Calculated properties

transition-state theory on r2SCAN+rVV10 run on Si(100)-(2×1), with one NH2 and one H on each dimer, and every NH2 on the same side of the row, reaction [C4H9S]* + Hf(NMe2)4 → NMe2* + [C4H9S]Hf(NMe2)3 (Hf(NMe2)4 = tetrakis(dimethylamido)hafnium) at a full inhibitor layer of butanethiol (bound by BuSH + NH2* → C4H9S* + NH3; 3.4 per nm²), 1.18 nm² cell, gas at 10 Pa (remark: not checked against measurements; with estimated vibrations) finished: Arrhenius activation energy E_a with the adsorbed state as initial state, T = 250 °C = 2.19 eV, log10 of the pre-exponential factor for the reaction from the adsorbed state in s⁻¹ at 250 °C = 9.9, log10 of the forward rate constant from the adsorbed state (s⁻¹) at 250 °C = -11.2, lg(k_rev/s⁻¹), T = 250 °C = -10.8, log10 of the fraction of impinging molecules that react at 250 °C = -25.0
transition-state theory on optB88-vdW//r2SCAN+rVV10 run on non-crystalline Al₂O₃ with an areal fluorine density of 7.2 atoms nm⁻², reaction [C5H15NSi]* + HfCl4 → [C5H15NSi]·HfCl4 at a full inhibitor layer of (dimethylamino)trimethylsilane (bound by SiMe3(NMe2) → SiMe3(NMe2)*; 0.9 per nm²), 1.11 nm² supercell, gas pressure 10 Pa (remark: not checked against measurements; one patch of a glass that a learned potential made; the slab has a lower form; with estimated vibrations) finished: log10 of the forward rate constant from the adsorbed state (s⁻¹) at 250 °C = -11.5